Simulation summary

Formula & Space group & Case & Method & Remark & Result \\
\hline
NbSi2 & P6222 & free-standing 0.87 nm diameter [0001] nanowire, 27 atoms per repeat, as Nb9Si18 & r2SCAN meta-GGA & partly reconstructed from the ideal cut; magnetic here, unlike the bulk, perhaps spuriously; functionals differ widely on its moments; another spin state competes; another spin state is nearly tied, and may conduct very differently & largest atomic moment, m$_{max}$ 0.22 μB; algebraically smallest magnetic moment on any atom (largest moment defined as positive) -0.02 μB; Σμ_i over all atoms in the 27-atom cell 0.54 μB \\
Bi$_2$O$_2$Se & No. 139 & cleavage along the (001) plane, anti-ThCr2Si2-type structure, cut between atomic planes 1.81 Å apart, with Se outermost on one side and Bi on the other & r2SCAN meta-GGA & may depend on the slab's thickness & maximum atomic moment m$_{max}$ in the large-separation limit of rigid cleavage 0.52 μB \\
CoSi & No. 198 & freestanding (100) thin film (t = 1.75 nm), 32 atomic planes, top and bottom both Co/Si-terminated, each 0.87 Å from the next Co/Si layer inward as cut, ordered overlayer of 5.2 H adatoms per nm² on the upper surface & r2SCAN meta-GGA & magnetic here, unlike the bulk, perhaps spuriously; functionals differ widely on its moments & largest atomic moment, m$_{max}$ 1.16 μB; algebraically smallest magnetic moment on any atom (largest moment defined as positive) -0.18 μB; Σμ_i over all atoms in the 33-atom cell 3.27 μB \\